GGA-PBEsol run on monoclinic HfLi₂K₂S₄ (C2/m), under +2.25% shear between [010] and [001] (remark: doubtful) finished: effective mass of electrons = 0.48 mₑ
GGA-PBEsol run on monoclinic NbTa₂PO₁₀ (Cm) finished: effective mass of electrons = 1.01 mₑ
r²SCAN run on monoclinic C₁₈H₈N₄O₂ (C2/m), at a pressure of 2 GPa (remark: doubtful) finished: effective mass of electrons = 1.30 mₑ
GGA-PBEsol run on delafossite CuLaO₂ (R3̄m), under biaxial strain of +1.6% in the (101̄0) plane, other dimensions fixed (remark: doubtful) finished: effective mass of electrons = 0.79 mₑ
HSE06 run on tetragonal calcium metaborate (I4/m) finished: effective mass of electrons = 0.88 mₑ
r²SCAN run on tetragonal AuCs₅O₂Te (P4/mmm) (remark: doubtful) finished: effective mass of electrons = 1.03 mₑ
rVV10 run on triclinic C₂₂H₁₂N₂O₂S (P1̄), at a pressure of 1 GPa (remark: doubtful) finished: effective mass of electrons = 4.35 mₑ
AK13 run on C4H5N2O3P (P21/c), at 3 GPa finished: effective mass of electrons = 3.76 mₑ
LDA run on vacancy-ordered double perovskite Rb₂SeBr₆, uniaxial strain ∥ [111]: +1.2% (remark: doubtful) finished: effective mass of electrons = 0.43 mₑ
SCAN run on orthorhombic BiAgRbCs (Amm2) finished: effective mass of electrons = 0.20 mₑ
revTPSS run on PbCO3 (Pmmn), at 8 GPa finished: effective mass of electrons = 1.18 mₑ
mTASK run on trigonal SnMnCl₆ (P312) (remark: not the ground state) finished: effective mass of electrons = 0.46 mₑ
HSE06 run on rhombohedral AlAuSe₂ (R3̄m) (remark: doubtful) finished: effective mass of electrons = 0.31 mₑ
TPSS run on monoclinic C₁₄H₁₈Ag₂Cl₄N₂ (C2/m) (remark: doubtful) finished: effective mass of electrons = 1.69 mₑ
r²SCAN run on monoclinic Be₃Hg₂Se₃Te₂ (Cm), ε = +2% along [010], all other strain components zero finished: effective mass of electrons = 0.15 mₑ
r²SCAN run on rhombohedral BeNaKGeCl₆ (R3), under biaxial strain of +2% in the (0001) plane, other dimensions fixed (remark: doubtful) finished: effective mass of electrons = 1.66 mₑ